* polar orthorhombic (Pca21) ZrO2 with Sr on 3.12% of the cation sites and compensating vacancies on 1.56% of the O sites, (001) film at -2% biaxial strain, one quasi-random Zr31SrO63 cell, single domain, axis 1 the long one and 3 along the polarization as counted from fluorite: DFT-PBEsol (remark: not checked against measurements; functionals disagree widely) piezoelectric tensor element e33 -0.94 C/m2
* bare (110) face of tungsten, MoO2Cl2 adsorbed on a full inhibitor layer of acetic acid (bound by AcOH → C2H3O2* + ½ H2; 7.4 per nm²), less one molecule per cell,, surface cell area 1.48 nm²: transition-state theory on rev-vdW-DF2//r²SCAN+rVV10 (remark: not checked against measurements; the inhibitors move aside, over an unknown barrier; with estimated vibrations) molecular desorption activation energy from the local Arrhenius slope at 400 °C 0.82 eV, lg(k_des/s⁻¹), molecular desorption, T = 250 °C 10.1, lg(k_des/s⁻¹), molecular desorption, T = 400 °C 11.9, lg(k_des/s⁻¹), molecular desorption, T = 550 °C 13.0
* a-WO3 with 4.1 OH/nm² (W native oxide model), reaction Hf(OtBu)4 → Hf(OtBu)3* + OtBu* (Hf(OtBu)4 = tetrakis(tert-butoxo)hafnium), surface cell area 1.46 nm²: HSE06-D3(BJ)//r²SCAN+rVV10 (remark: r2SCAN+rVV10 missed its lab check on barriers; a higher saddle may lie on the way; one patch of a glass that a learned potential made) activation barrier from the adsorbed state 0.01 eV, apparent activation energy relative to the separated reactants -1.38 eV
* 4-atom Mo cluster on bare W-terminated WC(0001), most stable configuration found, no reaction with the surface: RPBE (remark: the same calculation in r2SCAN+rVV10 missed its lab check) energy per atom to break the cluster up completely into isolated adatoms on the surface 0.44 eV, adatom detachment energy (one atom, final state an isolated adatom) 1.00 eV, per-atom energy with the bulk metal as zero 0.84 eV, cohesive energy per atom of the adsorbed cluster, including its bonding to the surface, vs. free atoms (positive = bound) 4.81 eV, fragmentation energy, N → 2 + 2 atoms, both fragments adsorbed 1.28 eV
* Si in Fd-3m, In on Si's site at the 90° Shockley partial, Burgers vector 1/6⟨112⟩, line along ⟨110⟩, glide plane (111), core structure: glide set, with the single-period reconstruction, one defect per 15.4 Å of line: DFT-r2SCAN shortest interatomic distance from In in the bulk crystal (charge state -1) 2.51 Å, Löwdin charge of In in the bulk, charge state -1 -0.07 e
* MoOF* → MoF* + O* on Mo(321): non-spin-polarized r²SCAN+rVV10//rev-vdW-DF2 in VASP (remark: the same calculation in rev-vdW-DF2 missed its lab check; these minima needn't be the lowest) ΔE‡_fwd relative to the local minimum adjoining the TS on the reactant side 0.232 eV, reverse barrier height measured from the first local minimum past the saddle point 0.621 eV
* atomic H adsorbed on Al/Ni-terminated NiAl(110) precovered with 4.3 CN per nm², supercell area of 0.94 nm²: rev-vdW-DF2 (remark: the search may have missed a lower arrangement of the layer) Bader charge on the adsorbate (net) -0.41 e, work function shift upon adsorption -0.03 eV, top harmonic vibrational frequency of the adsorbed species 1166 cm⁻¹
* Al1 Ru1 in Pm-3m, No. 221, step along [011] on the Al-terminated (100) surface, unreconstructed, one layer high, from the vicinal (5 -1 1) surface with terraces 10.5 Å wide, third lowest-energy edge termination in PBEsol at midway chemical potentials, whose least coordinated atom is Al with 7 neighbours, with 1 fewer Al atom per period than the crystal and its terraces would have: LDA on rescaled PBEsol geometries (remark: such dipoles came out smaller than the few measured ones) step dipole moment per repeat unit (positive when it reduces the work function) -0.925 D